Computed values

B2 ruthenium monoaluminide in Pm-3m, +1.6% strain applied along the [001] axis by PBE (remark: without LO-TO splitting) => top optical phonon 307 cm⁻¹
forsterite (Mg2SiO4) in Pnma by PBEsol => computed band gap 4.75 eV [lab value: optical gap 7.5 eV (forsterite, single crystal, onset of absorption, possibly excitonic, band gap may be higher, optical transmission)]